Simulation summary

formula; case; functional; result
HNEtMe adsorbed on bare α-Al2O3(0001); coverage 0.73 × 10¹⁴ cm⁻², molecular state; r2SCAN+rVV10; "shortest N_ads–Al_surf bond distance 1.97 Å; largest change in C-N bond length on adsorption 0.038 Å; largest change in C-H bond length on adsorption -0.014 Å"
NH₂* on Al/Ni-terminated NiAl(110); -; rev-vdW-DF2; "smallest bond length between N of the adsorbate and Al of the surface 2.02 Å; internal N-H bond length of the adsorbate 1.03 Å"